Computed values

Ti3Mn2Fe (P4/mmm), +3% biaxial strain in the (001) plane; PET-OMat-S (machine-learned potential); E(ε) − E(0): 22.42 meV per atom; average in-plane stress (tensile positive): 8.639 GPa
intermetallic HfAg₂In (F4̄3m, no. 216); DFT-r2SCAN; mass density: 10.98 g/cm^3; average distance from each atom to its closest neighbor: 2.924 Å; length of lattice vector a: 6.752 Å; ⟨d_NN⟩ (Hf site, 8-fold coordination): 2.924 Å
scandium zirconium bismuth antimonide (Sc₂Zr₂BiSb) (I4mm, no. 107); DFT-PBEsol; average DOS within approximately ±0.2 eV of the Fermi level: 0.965 states/eV per atom
ZrLiCsBr₄Cl₂ (C2, no. 5); DFT-PBEsol; θ_D^el: 119.2 K
Be4ZrTi (Immm), +1% biaxial strain in the (001) plane; DFT-HSE06; lowest optical phonon frequency at Γ (imaginary shown as negative): 103.0 cm⁻¹
intermetallic MgY₂Ni₂ (Immm, no. 71), pressurized to 1.5 GPa; PET-OMat-S (machine-learned potential); lowest optical phonon frequency at Γ (imaginary shown as negative): 126.1 cm⁻¹
HgCd₅Se₄Te₂ (P3m1, no. 156), +4.5% strain along the [112̄0] axis, no transverse cell relaxation; DFT-r2SCAN; E(ε) − E(0): 12.19 meV per atom; uniaxial stress (tension positive): 2.709 GPa
cadmium mercury zinc sulfide (CdHg₂Zn₃S₆) (P3m1, no. 156); vdW-DF-cx; calculated E_gap: 0.42 eV
Pb₇Se₅Te₂ (R3̄m, no. 166); r²SCAN+rVV10; hole effective mass (harmonic mean over directions): 0.149 m_e
Mg₄SrS₃O₂ (Cm, no. 8); DFT-r2SCAN; highest Γ-point phonon frequency of the simulation cell: 511.2 cm⁻¹
HgGaCl4 (P-1); HSE06+D3(BJ); calculated E_gap: 3.93 eV
sodium gold fluoride (Na₂AuF) (R3̄m, no. 166); DFT-r2SCAN; ΔE_f: -1.50 eV per atom
PbGe2Si5 (Pmm2); MACE-MPA-0 (machine-learned potential); cell volume per atom: 23.3 Å^3/atom
intermetallic PdNi₂Al (P4/mmm, no. 123), -0.5% strain applied along the [001] axis; DFT-HSE06; calculated E_gap: 0.00 eV
RhNi2Ag3 (P4/mmm); HISS (remark: doubtful; without LO-TO splitting); maximum zone-center phonon frequency (no LO-TO splitting): 200 cm⁻¹
Mn₃Cd₂SSe₄ (R3m, no. 160); PBEsol+DMFT (remark: not the ground state); largest long-lived d-shell local moment in the paramagnetic state: 4.819 μ_B; max. instantaneous d moment: 4.837 μ_B